Simulation summary

| crystal | symmetry | case | method | remark | substitutional energy [eV] |
|---|---|---|---|---|---|
| Ba3Y4O9 | R3 | Eu substituting for Y (site 2 of 4), 1 in 8 | DFT (PBEsol) | - | 1.82 |
| ordered Sc0.8Al0.2N | I4/m | Cd incorporated on the Sc sublattice, 1 in 12 | DFT (LDA) | doubtful: it includes the strain energy of another functional's geometry | 6.79 |
| CaMgGe | P4/nmm | As incorporated on the Ge sublattice, 1 in 8 | DFT (LDA) | doubtful: it includes the strain energy of another functional's geometry | -0.60 |
| V4InC2Sb | P-6m2 | W incorporated on the vanadium sublattice (site 2 of 2), 1 in 16 | DFT (PBEsol) | - | 0.86 |
| P | - | O on a lattice site in a sheet, 1 in 48 | r2SCAN+D4 | - | -0.55 |
| ordered In0.5Al0.5As0.5Sb0.5 | P3m1 | Sn incorporated on the In sublattice (next to 1 As and 3 Sb), 1 in 8 | PET-OMat-S (machine-learned potential) | - | 0.33 |
| ferroelectric LiNbO3 | - | B incorporated on the Li sublattice, 1 in 8 | r2SCAN+D3(BJ) | - | 3.22 |
| LiAlSi | F-43m | As incorporated on the Si sublattice, 1 in 16 | DFT (r2SCAN) | - | -0.44 |